Simulation summary

PBEsol predicts that Sb substituting for Fe (6-fold site) in Fe3O4 (I41/amd) (1 in 12) (remark: doubtful: the cells may be in different spin or electronic states, so their differences needn't come from the stated change) has a density of electronic states g(E) within roughly 0.4 eV on either side of the Fermi level of 0.789 states/eV per atom, a DOS spin polarization near EF of -57.28 %, a total magnetic moment per cell of 48.98 μB and a largest single-site spin moment (m_max) of 3.788 μB.
PBEsol gives the (110) facet of CoPt₂Ni intermetallic (P4/mmm, No. 123) (3.8 Å film) a DOS spin polarization near EF of -60.04 % and a largest single-site spin moment (m_max) of 2.019 μB.
LDA predicts that Ni₂CuSn intermetallic (Pmmm, No. 47) has a computed VBM–CBM gap of 0.00 eV.
r2SCAN gives the (112̄0) facet of sodium yttrium thallium chloride (NaYTl₂Cl₆) (R3̄, No. 148) (11.3 Å film) a VBM depth below vacuum of 7.10 eV.
PBEsol+D3 gives the (110) surface of NaAgC2 (P4/mmm) (10.5 Å film) a computed smallest direct gap of 2.153 eV.
MACE-MPA-0 (machine-learned potential) predicts that In substituting for Sn in CaLa2CSn (P2/m) (1 in 6) has a substitution energy of 0.94 eV.
HISS+SOC gives the (100) facet of hafnium nickel aluminum antimonide (Hf₂Ni₂AlSb) (I4̄2d, No. 122) (10.5 Å film) a computed VBM–CBM gap of 0.18 eV.
r2SCAN predicts that TiMoNi₂Al₄ intermetallic (Pmm2, No. 25) has a density of electronic states g(E) within roughly 0.4 eV on either side of the Fermi level of 0.623 states/eV per atom.
MACE-MPA-0 (machine-learned potential) predicts that the (10-10) surface of RhPdAs (P-62m) (16.7 Å film) has a surface energy per unit area of 1.17 J m-2.
r²SCAN+rVV10 gives ZrTiV2Si8 (P1) a density of electronic states g(E) within roughly 0.4 eV on either side of the Fermi level of 0.441 states/eV per atom.
HSE06 gives zirconium titanium niobium nitride (Zr₂TiNb₂N₅) (I4mm, No. 107) (remark: doubtful: it includes the strain energy of another functional's geometry) a heat of formation of -1.49 eV per atom.
HSE06+D3 predicts that a nanosheet of lanthanum tin iodide (La₂SnI₂) (P3̄m1, No. 164) (1 layer) has an electron affinity (EA) of 4.13 eV.
LDA gives the (001) facet of cadmium selenide (CdSe) (P4₂/mnm, No. 136) (4.3 Å film) an electron affinity (EA) of 3.63 eV. In experiments on CdSe (wurtzite, P63mc), the electron affinity is 4.95 eV (300 K).
r²SCAN+D3(BJ) gives mercury manganese technetium fluoride (Hg₂MnTcF₁₂) (C2/m, No. 12) (remark: doubtful) a density of electronic states g(E) within roughly 0.4 eV on either side of the Fermi level of 0.203 states/eV per atom and a DOS spin polarization near EF of 6.27 %.
HSE06 gives the (101̄1) facet of InAu₃Sn₃ intermetallic (R3̄, No. 148) (13.1 Å film) an E_vac − EF of 4.41 eV.
PBEsol predicts that a neutral vacant Mg site in magnesium nickel oxide (Mg₂NiO₃) (P3̄m1, No. 164) (54-atom cell) has a total magnetic moment per cell of 16 μB and a largest single-site spin moment (m_max) of 1.544 μB.
r²SCAN+rVV10 predicts that the (111) surface of Ni8N (Fm-3m) (16.4 Å film) has a density of electronic states g(E) within roughly 0.2 eV on either side of the Fermi level of 1.178 states/eV per atom, a DOS spin polarization near EF of -51.15 % and a largest single-site spin moment (m_max) of 1.005 μB.
PBEsol predicts that Ta substituting for In (6-fold site) in Ni₂In₃ intermetallic (P3̄m1, No. 164) (1 in 18) (remark: doubtful) has a substitution energy of 0.84 eV.
PBEsol gives Au substituting for Pd in A15 V3Pd (Pm-3n) (1 in 8) a density of electronic states g(E) within roughly 0.4 eV on either side of the Fermi level of 1.343 states/eV per atom.
BEEF-vdW gives Ni substituting for Zn (site 1 of 3) in Sr₂Pt₃Zn₄In intermetallic (C222, No. 21) (1 in 12) a density of electronic states g(E) within roughly 0.4 eV on either side of the Fermi level of 0.456 states/eV per atom.
HSE06 gives a neutral vacant Ba site (site 2 of 2) in barium gold silicide (Ba₂AuSi) (R3m, No. 160) (28-atom cell, from the pure elements) (remark: doubtful: it includes the strain energy of another functional's geometry) an E_form of 2.10 eV.
r2SCAN gives a (100)-cut slab of potassium manganese fluoride (KMnF₃) (about 9 Å thick, with Cl for the outermost F) a largest single-site spin moment (m_max) of 4.414 μB.
MS-B86bl gives a neutral Hf vacancy in YHfSb (P4/nmm) (24-atom cell, from the pure elements) (remark: doubtful: it includes the strain energy of another functional's geometry) an E_form of 1.57 eV.
r²SCAN+rVV10 predicts that NiAu₄Ag intermetallic (P4/mmm, No. 123) has a density of electronic states g(E) within roughly 0.4 eV on either side of the Fermi level of 0.625 states/eV per atom.